Simulation summary

1. gas-phase ion-pair formation e⁻ + TiEt → Ti⁺ + C2H5⁻ + e⁻: ωB97M-V//ωB97X-D3(BJ) (remark: not checked against measurements; unsure, as CCSD(T) disagrees) thermochemical reaction threshold ΔE(0 K) 8.66 eV
2. gaseous SnMeI3, name: triiodo(methyl)tin: PBE0-D3(BJ)//ωB97X-D3(BJ) (remark: not checked against measurements; probably a little low, as the bonds to iodine come out too short) VEA 1.02 eV, anion vertical detachment energy 2.85 eV
3. CHF3/a-Al2O3 (7.2 F nm⁻²), molecular adsorption, coverage 0.90 nm⁻²: RPBE-D3//r2SCAN+rVV10 (remark: not checked against measurements; one small patch, and a learned potential made the glass; the surface is metastable, as it has a lower form) ΔE_ads (negative means binding) -0.51 eV
4. gas-phase dissociative electron attachment e⁻ + GaH(OiPr) → Ga(OiPr) + H⁻: PBE0-D3(BJ)//ωB97X-D3(BJ) (remark: not checked against measurements) thermochemical reaction threshold ΔE(0 K) 0.46 eV
5. a-InGaZnO4 model prepared by cooling at 270 K/ps, 12 O atoms (those within 4 Å of the defect) at an O vacancy holding one H (charge -1; as H on metal; the missing O was bonded to 1 In and 2 Ga; nearest metals Ga at 1.7 Å, Ga at 1.8 Å, In at 2.5 Å, Ga at 3.4 Å and Zn at 3.4 Å): DFT-r2SCAN (remark: not checked against measurements; a learned potential made the glass; metals trap two of the electrons, and in HSE06 such forms are almost never as stable as charge +1; includes a lasting rearrangement of the glass; without the cell's charged background, about 0.2 eV higher per unit of positive charge) site-averaged initial-state O 1s CLBE shift relative to the same sites without the defect -0.03 eV
6. amorphous HfO2 with 6.7 OH per nm², reaction SiMe3(NEt2) → SiMe3* + NEt2* (SiMe3(NEt2) = (diethylamino)trimethylsilane), 1.19 nm² cell: rev-vdW-DF2//r2SCAN+rVV10 (remark: not checked against measurements; a product has no bond to the surface, and might desorb; one patch of a glass that a learned potential made) energy of the adsorbed products relative to the separated reactants -0.39 eV
7. amorphous SiO2 on amorphous InGaZnO4, O vacancy (charge 0; 1.3 Å into the amorphous InGaZnO4 from the interface; nearest its centre are Ga at 1.5 Å, In at 1.6 Å and O at 2.7 Å) in a stack: PBEsol on HSE06 geometries (remark: atoms' shifts narrowly missed their lab check; one small model of the interface; includes a wider rearrangement of the stack) defect-induced initial-state Ga 2p core-level shift for one atom 1.5 Å from the defect center 0.00 eV, defect-induced initial-state In 3d core-level shift for one atom 1.6 Å from the defect center 0.03 eV, defect-induced initial-state O 1s core-level shift for one atom 2.7 Å from the defect center 0.38 eV, defect-induced chemical shift of the oxygen 1s binding energy (initial state, one atom, lower-valued of 2 environments at 2.8 Å from the defect centre) -0.79 eV, initial-state contribution to the defect-induced O 1s binding-energy shift ΔEB of an individual atom 2.8 Å from the defect center (algebraically higher of 2 distinct shifts at that distance) 0.16 eV, initial-state O 1s core-electron binding energy shift (ΔCEBE) induced by the defect on one atom lying 3.0 Å from its centre, the 3rd of 3 classes at that radius from highest to lowest value -0.41 eV
8. an isolated pair of neutral Xe and Ir atoms, lowest electronic state found, classical scattering by the repulsive part of the potential, by centre-of-mass energy: scalar-relativistic r2SCAN (remark: not checked against measurements) momentum-transport cross section for collisions at 100 eV 5.78 Å², momentum-transport cross section for collisions at 300 eV 3.84 Å², momentum-transport cross section for collisions at 1000 eV 2.23 Å², momentum-transport cross section for collisions at 3000 eV 1.25 Å²